Calculated properties

Calculations on thermal ALD of CuAl2 on Al-terminated θ-CuAl2(001) from Cu(hfac)(cod), then AlCl3, then H2 (doses: 10 Pa for 2 s then 100 Pa for 10 s then 100 Pa for 10 s, with 5 s purges, cod: 1,5-cyclooctadiene, hfac: hexafluoroacetylacetonate) with a mean-field microkinetic model on r2SCAN+rVV10//rev-vdW-DF2 (worse than guessing on published processes) (remark: this model missed its lab check; the precursor already loosens a ligand as it lands; the model has no sink for the precursor's carbon, so any that stays limits growth; saturation is unsure, as dense layers rebuild the surface; no growth of CuAl2, with solid Al2O3 favoured; that may be false, as this functional puts deposition too far uphill) yield a net areal density of Al atoms added per cycle at 400 °C of 0.00 atoms/nm² and a net areal density of Cu atoms added per cycle at 400 °C of 0.00 atoms/nm².